1. supported Ti_2 cluster on bare c-TaN(100) with a distorted substrate, lowest total energy among the structures sampled, no cluster-surface reaction: DFT-PBEsol (remark: the same calculation in r2SCAN+rVV10 missed its lab check; the intact adatom is only metastable; rests on an intact structure that is metastable against reacting with the surface; a soft, vacancy-free slab, unlike the real crystal) binding energy per atom against isolated adatoms (positive if bound) 0.63 eV, energy to detach one atom as an isolated adatom 1.25 eV
2. ZnO(10-10)-supported Sb_3 (clean surface, wurtzite phase), lowest total energy among the structures sampled, no cluster-surface reaction: r2SCAN+rVV10 (remark: this method missed its lab check) binding energy per atom against isolated adatoms (positive if bound) 0.83 eV, energy to detach one atom as an isolated adatom 0.92 eV, binding energy per atom against free atoms (positive if bound) 2.63 eV
3. Re_6 cluster on 1L-MoSe2, lowest total energy among the structures sampled, no cluster-surface reaction: rev-vdW-DF2 (remark: the same calculation in r2SCAN+rVV10 missed its lab check; rests on an intact structure that is metastable against reacting with the surface) binding energy per atom against isolated adatoms (positive if bound) 3.55 eV, energy to detach one atom as an isolated adatom 5.24 eV, energy to split into adsorbed clusters of 4 and 2 atoms 6.23 eV, energy to split into adsorbed clusters of 3 and 3 atoms 6.44 eV
4. a 6-atom In cluster on bare Si(100), with buckled dimers (p(2×2)), lowest form found, unreacted with the surface: HSE06+D3(BJ)//r2SCAN+rVV10 (remark: the same calculation in r2SCAN+rVV10 missed its lab check; the flat form isn't level) binding energy per atom against isolated adatoms (positive if bound) 0.41 eV, binding energy per atom against free atoms (positive if bound) 3.09 eV, energy to split into adsorbed clusters of 4 and 2 atoms 0.39 eV
5. cluster of 2 Mg atoms on the bare InP(110) surface, lowest total energy among the structures sampled, no cluster-surface reaction: HSE06+D3(BJ)//r2SCAN+rVV10 (remark: the same calculation in r2SCAN+rVV10 missed its lab check; the intact adatom is only metastable; the flat form isn't level) binding energy per atom against isolated adatoms (positive if bound) -0.22 eV, energy to detach one atom as an isolated adatom -0.44 eV
6. Sn_5 cluster on a 1T-SnS2 monolayer, lowest total energy among the structures sampled, no cluster-surface reaction: DFT-PBEsol (remark: the same calculation in r2SCAN+rVV10 missed its lab check) binding energy per atom against isolated adatoms (positive if bound) 0.09 eV, energy to detach one atom as an isolated adatom 0.07 eV, energy to split into adsorbed clusters of 3 and 2 atoms 0.59 eV
7. a 5-atom Zn cluster on bare RuAl(110), lowest form found, unreacted with the surface: DFT-PBEsol (remark: the same calculation in r2SCAN+rVV10 missed its lab check) binding energy per atom against isolated adatoms (positive if bound) 0.12 eV, energy per atom relative to the bulk metal -0.48 eV, binding energy per atom against free atoms (positive if bound) 2.06 eV, energy to split into adsorbed clusters of 3 and 2 atoms -0.11 eV
8. Mg_4 cluster on 1L-MoTe2, lowest total energy among the structures sampled, no cluster-surface reaction: DFT-PBEsol (remark: the same calculation in r2SCAN+rVV10 missed its lab check) binding energy per atom against isolated adatoms (positive if bound) 0.40 eV, energy per atom relative to the bulk metal 0.93 eV, binding energy per atom against free atoms (positive if bound) 0.78 eV, energy to split into adsorbed clusters of 2 and 2 atoms 0.83 eV
9. 5-atom titanium cluster on the (111) surface of rhodium, lowest total energy among the structures sampled, no cluster-surface reaction: RPBE (remark: the same calculation in r2SCAN+rVV10 missed its lab check; a larger cell may hold a lower, longer shape) binding energy per atom against isolated adatoms (positive if bound) -0.35 eV, energy per atom relative to the bulk metal -0.75 eV, binding energy per atom against free atoms (positive if bound) 5.56 eV
10. Al_6 adsorbed on TMS-functionalized α-cristobalite SiO2(101) (2.4 O-TMS and 2.4 OH groups per nm²), lowest total energy among the structures sampled, no cluster-surface reaction: rev-vdW-DF2 (remark: the same calculation in r2SCAN+rVV10 missed its lab check; may include a change of the surface itself; an atom lies within the surface; includes the cost of raising sunken adatoms to the surface; rests on an intact structure that is metastable against reacting with the surface) binding energy per atom against isolated adatoms (positive if bound) 1.19 eV, energy to detach one atom as an isolated adatom 1.83 eV
11. a 4-atom Sb cluster on β-Si3N4(10-10) with 4.5 NH2 and 4.5 NH per nm², lowest form found, unreacted with the surface: rev-vdW-DF2 (remark: the same calculation in r2SCAN+rVV10 missed its lab check) binding energy per atom against isolated adatoms (positive if bound) 2.02 eV, energy to detach one atom as an isolated adatom 2.94 eV, binding energy per atom against free atoms (positive if bound) 2.59 eV, energy to split into adsorbed clusters of 2 and 2 atoms 2.26 eV
12. cluster of 2 Pd atoms on the bare GaAs(110) surface, lowest total energy among the structures sampled, no cluster-surface reaction: rev-vdW-DF2 (remark: the same calculation in r2SCAN+rVV10 missed its lab check; an atom lies within the surface) binding energy per atom against isolated adatoms (positive if bound) -0.11 eV, energy to detach one atom as an isolated adatom -0.22 eV, energy per atom relative to the bulk metal 0.55 eV, binding energy per atom against free atoms (positive if bound) 3.47 eV
13. a 6-atom In cluster on bare CoSi2(111), ending in a Si-Co-Si trilayer, lowest form found, unreacted with the surface: RPBE (remark: the same calculation in r2SCAN+rVV10 missed its lab check; a larger cell may hold a lower, longer shape) binding energy per atom against isolated adatoms (positive if bound) -0.40 eV, energy to detach one atom as an isolated adatom -0.94 eV, binding energy per atom against free atoms (positive if bound) 2.26 eV, energy to split into adsorbed clusters of 4 and 2 atoms -1.91 eV, energy to split into adsorbed clusters of 3 and 3 atoms -1.95 eV
14. cluster of 5 Bi atoms on the bare TiC(100) surface, lowest total energy among the structures sampled, no cluster-surface reaction: DFT-PBEsol (remark: the same calculation in r2SCAN+rVV10 missed its lab check; a larger cell may hold a lower, longer shape) binding energy per atom against isolated adatoms (positive if bound) 0.55 eV, energy to detach one atom as an isolated adatom 0.50 eV, binding energy per atom against free atoms (positive if bound) 3.21 eV, energy to split into adsorbed clusters of 3 and 2 atoms 0.18 eV
15. a 5-atom Ti cluster on bare GaN(10-10), lowest form found, unreacted with the surface: rev-vdW-DF2 (remark: the same calculation in r2SCAN+rVV10 missed its lab check; the intact adatom is only metastable; rests on an intact structure that is metastable against reacting with the surface) binding energy per atom against isolated adatoms (positive if bound) -0.08 eV, energy to detach one atom as an isolated adatom -0.39 eV
16. a 3-atom Re cluster on bare monoclinic HfO2(-111), lowest form found, unreacted with the surface: DFT-PBEsol (remark: the same calculation in r2SCAN+rVV10 missed its lab check; rests on an intact structure that is metastable against reacting with the surface; the flat form isn't level) binding energy per atom against isolated adatoms (positive if bound) 2.40 eV, energy to detach one atom as an isolated adatom 4.02 eV, energy per atom relative to the bulk metal 3.67 eV, binding energy per atom against free atoms (positive if bound) 5.12 eV